Relaxed structures from a DFT study of the aqueous oxidation of the Ge-Si bond of Ge(SiH3)(OH)2-SiH3 (a cluster model of SiGe) by H2SO5; 3 further explicit waters, its parts already together, multistep oxidation

They can include metastable forms and fragments. Learned potentials proposed many of the starting structures.

The reactants' complex (1 Ge, 16 H, 10 O, 1 S and 2 Si atoms, singlet), relaxed in B3LYP-D4 in a continuum of water:
30
pbc="F F F"
O 0.704 -0.46 -1.002
Ge 1.723 -0.661 0.5
O 0.49 -0.093 1.775
Si 3.509 0.956 0.485
Si 1.963 -3.039 0.758
O -0.562 2.321 1.423
O -1.531 2.073 0.387
S -1.065 2.812 -1.025
O 0.187 2.178 -1.419
O -2.211 2.451 -1.846
O -0.938 4.222 -0.736
O -3.182 -0.1 -2.289
O -1.928 -1.35 1.543
O -1.575 -1.607 -0.979
H 0.528 0.49 -1.211
H 0.844 -0.131 2.68
H 2.911 2.309 0.391
H 4.388 0.689 -0.678
H 4.271 0.814 1.749
H 0.616 -3.646 0.628
H 2.526 -3.31 2.103
H 2.871 -3.556 -0.294
H -0.143 1.414 1.534
H -3.162 -0.282 -3.242
H -2.629 -0.718 1.768
H -2.839 0.818 -2.189
H -1.816 -1.529 0.018
H -1.078 -0.877 1.729
H -2.227 -1.021 -1.514
H -0.646 -1.167 -1.046

The products' complex (1 Ge, 16 H, 10 O, 1 S and 2 Si atoms, singlet), relaxed in B3LYP-D4 in a continuum of water:
30
pbc="F F F"
O 0.096 0.518 -1.655
Ge 1.013 -0.896 -1.02
O -0.165 -2.211 -1.359
Si 3.284 -1.15 -1.737
Si -0.003 -1.251 1.991
O 0.962 -0.636 0.781
O 2.245 1.635 1.396
S 1.182 2.797 1.111
O 1.873 3.999 1.528
O 0.002 2.469 1.917
O 0.895 2.753 -0.328
O -2.434 0.59 -1.125
O -2.522 1.898 1.058
O -2.809 -1.915 -0.762
H 0.409 1.361 -1.235
H 0.232 -3.098 -1.368
H 3.995 0.06 -1.271
H 3.277 -1.258 -3.212
H 3.797 -2.378 -1.092
H 0.094 -2.73 2.012
H -1.414 -0.854 1.789
H 0.508 -0.689 3.261
H 1.832 0.745 1.202
H -1.446 0.571 -1.379
H -3.359 -2.327 -1.447
H -2.684 -0.394 -0.963
H -2.49 1.099 -0.225
H -2.895 1.355 1.77
H -1.877 -2.164 -0.983
H -1.598 2.1 1.345

An intermediate (1 Ge, 16 H, 10 O, 1 S and 2 Si atoms, singlet), relaxed in B3LYP-D4 in a continuum of water:
30
pbc="F F F"
O 0.899 2.424 0.259
Ge 0.33 0.448 -1.134
O 0.715 -0.316 0.515
Si -1.804 1.541 -1.112
Si 2.34 0.986 -2.327
O -0.041 -1.208 -2.03
O -1.222 -1.778 -1.397
S -0.858 -3.238 -0.711
O 0.289 -3.002 0.158
O -0.594 -4.16 -1.794
O -2.112 -3.464 -0.003
O 3.112 1.805 1.715
O -0.877 -0.029 2.369
O -2.888 -1.457 1.774
H 1.71 2.253 0.804
H -0.158 -0.127 1.562
H -2.376 1.455 0.252
H -1.604 2.96 -1.492
H -2.705 0.883 -2.088
H 2.24 2.383 -2.81
H 2.513 0.06 -3.472
H 3.471 0.848 -1.379
H 3.034 2.032 2.655
H 0.739 -1.297 0.42
H 3.152 0.835 1.701
H -3.541 -0.915 1.302
H -0.479 -0.381 3.183
H -1.7 -0.621 2.134
H -2.646 -2.179 1.148
H 1.06 3.26 -0.203

The products' complex (1 Ge, 16 H, 10 O, 1 S and 2 Si atoms, singlet), relaxed in B3LYP-D4 in a continuum of water:
30
pbc="F F F"
O 1.79 0.957 -0.684
Ge 0.097 0.605 0.154
O 0 -1.17 -0.132
Si -1.437 2.128 -0.859
Si 0.152 0.759 3.35
O 0.721 0.777 1.798
O -2.104 0.26 1.423
S -2.919 -0.971 1.399
O -1.862 -2.169 1.39
O -3.68 -1.177 2.618
O -3.702 -1.081 0.176
O 3.804 -0.268 0.384
O 1.6 0.404 -3.176
O -0.302 -1.566 -2.813
H 1.79 0.749 -1.693
H -1.103 -1.913 0.772
H -1.936 3.014 0.213
H -2.503 1.31 -1.47
H -0.692 2.895 -1.884
H 1.335 1.041 4.201
H -0.395 -0.565 3.722
H -0.861 1.815 3.579
H -0.141 -1.376 -1.092
H -1.19 -1.356 -3.146
H 2.582 0.475 -0.257
H 4.205 0.263 1.091
H 0.947 -0.337 -3.164
H 3.51 -1.084 0.822
H -0.109 -2.457 -3.148
H 2.403 0.038 -3.577

The reactants' complex (1 Ge, 16 H, 10 O, 1 S and 2 Si atoms, singlet), relaxed in B3LYP-D4 in a continuum of water:
30
pbc="F F F"
O 1.567 1.142 -0.914
Ge 1.096 0.846 0.806
O 2.427 2.227 1.362
Si 2.115 -1.101 1.782
Si -1.008 1.888 1.35
O -0.331 -1.026 -0.211
O -0.468 -0.804 -1.623
S 0.12 -2.132 -2.478
O -0.127 -1.642 -3.817
O -0.71 -3.253 -2.063
O 1.509 -2.261 -2.095
O -3.454 -3.058 -1.604
O -2.75 -1.507 0.498
O 2.057 4.528 0.306
H 0.94 0.702 -1.516
H 2.535 2.348 2.322
H 2.863 -1.803 0.715
H 3.033 -0.671 2.865
H 1.04 -1.958 2.332
H -1.786 2.003 0.094
H -1.722 1.034 2.328
H -0.744 3.229 1.926
H -1.301 -1.198 0.084
H 2.284 3.158 0.945
H -3.81 -3.933 -1.384
H -2.521 -3.219 -1.867
H -3.304 -0.711 0.507
H -3.115 -2.076 -0.231
H 2.457 4.567 -0.578
H 1.108 4.681 0.158
